Compound & Symmetry & Case & Functional & Result \\
\hline
SnSiO4 & Cmmm & (010) surface, 12.9 Å film & DFT (LDA) & E$_{vac}$ − E$_{CBM}$ 6.0 eV \\
cadmium mercury zinc telluride CdHgZn$_{3}$Te$_{5}$ & Cm, No. 8 & (010) facet, 4.4 Å thick layer & DFT-PBEsol & surface formation energy 0.2 J/m2 \\